{"formula": "4H-silicon carbide", "sg": "P6_3mc, hexagonal", "case": "O interstitial neighboring the F interstitial (O_i–F_i), 4H polytype, charge -1, Cs symmetry, atom: the defect's O, with 1 C and 2 Si as neighbours", "xc": "DFT-r2SCAN", "largest principal self-force constant with all other atoms frozen [eV/Å²]": 53.8, "self-force constant along the middle principal axis with the rest of the lattice frozen [eV/Å²]": 25.8, "on-site force constant along the softest direction (all other atoms fixed) [eV/Å²]": 4.13}